Calculated properties

[WC] Ti3RhPt2 [P4/mmm, tetragonal], (110)-oriented surface, slab thickness = 8.0 Å: density of states within about 0.2 eV of the Fermi level = 1.290 states/eV per atom